According to RPBE, the (10-14) surface of ZrAl8C7 [R-3m] (remark: on (10−14), next to Al and C) has a DFT-RPBE H2 dissociation barrier starting from the gas-phase molecule of 0.476 eV and a RPBE transition-state energy for H2 dissociation of 0.48 eV.